First-principles data

AuIn₄La₁₂Pd [P-62m], (0001) in-plane biaxial strain of -2.25% by PBEsol → average DOS within approximately ±0.4 eV of the Fermi level 1.209 states/eV per atom, mean biaxial stress (tension positive) -1.165 GPa
Ga₇Ge₅ [Cm] by PBEsol → average DOS within approximately ±0.4 eV of the Fermi level 0.435 states/eV per atom
Ge8Bi2AsP3 [Pm] by LDA → average DOS within approximately ±0.4 eV of the Fermi level 0.371 states/eV per atom
NbWS2Se2 [Pm] by r2SCAN → average DOS within approximately ±0.4 eV of the Fermi level 0.346 states/eV per atom
CoFeHf₈Zn₂ [I4/mmm] by LDA → average DOS within approximately ±0.4 eV of the Fermi level 0.789 states/eV per atom, spin polarisation in the vicinity of the Fermi level -3.82 %, maximum spin magnetic moment on a single atom 0.566 μ_B
ordered InGaSn₀.₅Ge₀.₅Se₃ [Amm2] by HSE12s → average DOS within approximately ±0.4 eV of the Fermi level 0.310 states/eV per atom
Au₃Co₂Cu₅Fe₂ [Cm], using the Fe₂Co₂Ni₅Au₃ cell parameters by PBEsol → average DOS within approximately ±0.4 eV of the Fermi level 0.672 states/eV per atom, spin polarisation in the vicinity of the Fermi level -54.71 %, maximum spin magnetic moment on a single atom 2.743 μ_B
PdPtSi₄V₆ [Pm], using the PtPdNi₆Si₄ cell parameters by r2SCAN → average DOS within approximately ±0.4 eV of the Fermi level 0.568 states/eV per atom